DFT results

PET-OMAD-S (machine-learned potential) run on CsN2 in I4/mmm, with the lattice vectors of CsO2 finished: lowest zone-center optical phonon frequency (negative if imaginary) = 164.6 cm^-1
DFT-PBEsol run on ScAlGaN3 in P3m1 finished: lowest zone-center optical phonon frequency (negative if imaginary) = 134.7 cm^-1, average high-frequency dielectric constant = 8.001, n_avg (long-wavelength limit, mean over directions) = 2.829
PET-OMat-S (machine-learned potential) run on IrRhCo2 in Cm finished: lowest zone-center optical phonon frequency (negative if imaginary) = 113.0 cm^-1
PET-MAD-S 1.6 (machine-learned potential) run on CSi5 in I-4m2 finished: lowest zone-center optical phonon frequency (negative if imaginary) = 149.8 cm^-1
PET-OMAD-S (machine-learned potential) run on NiO (nickel oxide) in P4_2/mmc finished: lowest zone-center optical phonon frequency (negative if imaginary) = 224.2 cm^-1
DFT-r2SCAN run on TaVN2 in P-6m2, biaxially strained by -1% in the (0001) plane finished: lowest zone-center optical phonon frequency (negative if imaginary) = 227.2 cm^-1
DFT-PBEsol run on CaB6 (calcium hexaboride) in Pm-3m finished: lowest zone-center optical phonon frequency (negative if imaginary) = 122.4 cm^-1
DFT-PBEsol run on KLiSe2 in P6_3/mmc finished: lowest zone-center optical phonon frequency (negative if imaginary) = -49.08 cm^-1